We ran PBE+D3(BJ) on Bi₃Te₂Se in P3m1 (biaxially strained by -2.4% in the (0001) plane, cell otherwise fixed) (remark: doubtful: the gap is so narrow that the bands may be inverted) and found that its electron effective mass m* is 0.09 m0.

We ran DFT (PBE) on tetragonal sodium metaniobate in P4/mbm ((110) biaxial strain, ε = +1%) (remark: doubtful) and found that its electron effective mass m* is 0.42 m0.

When Zr₂LaNaO₆ in P4/mmm is calculated with DFT (r2SCAN) (remark: doubtful), the electron effective mass m* is 0.62 m0.

We ran WC on PtSnS₄ in P3m1 ((0001) biaxial strain, ε = -0.8%) and found that its electron effective mass m* is 0.53 m0.

When SnTiCd₂O₆ in R3 (biaxially strained by +2% in the (0001) plane, cell otherwise fixed) is calculated with DFT (PBEsol), the electron effective mass m* is 0.31 m0.

We ran revPBE on TiSnBa₂O₆ in P4/mmm (uniaxial [100] strain of +3%) and found that its electron effective mass m* is 0.29 m0.

When thallium tetrafluoroaluminate in I4/mcm ((110) biaxial strain, ε = +1.5%) is calculated with DFT (PBE), the electron effective mass m* is 0.54 m0.

We ran DFT (PBE) on CdPbSe₂ in R3̄m and found that its electron effective mass m* is 0.20 m0.

When Hg₃Pb₃S₃TeSe₂ in P31m is calculated with DFT (PBEsol), the electron effective mass m* is 0.19 m0.

We ran PBE+rVV10L+U on ordered Ge₀.₂₅Si₀.₇₅O₂ in C2 and found that its electron effective mass m* is 0.59 m0.

When ordered Ge₀.₁₂₅Si₀.₈₇₅ in Amm2 ((100) biaxial strain, ε = -1%) is calculated with rSCAN, the electron effective mass m* is 0.27 m0.

When Mg3ScGaO6 in R3m (+1.5% shear strain between [1-100] and [0001]) is calculated with DFT (PBE), the electron effective mass m* is 0.48 m0.